| formula | symmetry | system | method | remark | net spin moment [Bohr magnetons per atom] |
|---|---|---|---|---|---|
| monoclinic Co4NiPt4Cu | Cm | under 3 GPa | HSE12s | - | 1.1 |
| monoclinic HgMnCl6 | C2/m | - | HSE06 hybrid DFT | - | 0.4 |
| cubic Ti3Ru | Fm-3m | - | HSE06 hybrid DFT | doubtful | 0.8 |
| tetragonal CoNi2Sn | P4/mmm | - | DFT-LDA | - | 0.2 |
| orthorhombic SrCoNiP2 | F222 | ordered, space group F222 | DFT (PBEsol) | - | 0.0 |
| cubic LiHfCoGe | F-43m | using the LiHfIrGe cell parameters | TASK | - | 0.0 |
| tetragonal SrCrF4 | I4/mcm | spins antiparallel between neighbouring (101) planes | PBEsol+SOC | - | 0.0 |
| monoclinic Pt4CoRuCu8 | P2/m | - | r2SCAN meta-GGA | - | 0.2 |
| trigonal KFeO6Br | P312 | under 5 GPa | DFT-LDA | - | 0.2 |
| trigonal RuCo4Ni5 | P3m1 | - | TM | - | 0.9 |
| WPt2Co | Cmcm | at 2 GPa | DFT-LDA | - | 0.1 |
| tetragonal UFeAs2 | P4/nmm | +1% strain applied along the [100] axis | MS-B86bl | - | 0.2 |
| rhombohedral Mn3Cu3Se8 | R-3m | 120° spin configuration | r2SCAN meta-GGA | - | 0.0 |
| orthorhombic Li5MnPt6 | Immm | - | r2SCAN+rVV10 | not the ground state | 0.4 |
| ZnNi3 | I4/mmm | - | TM | - | 0.3 |
| orthorhombic CsNpCuS3 | Cmcm | - | DFT (PBEsol) | - | 0.5 |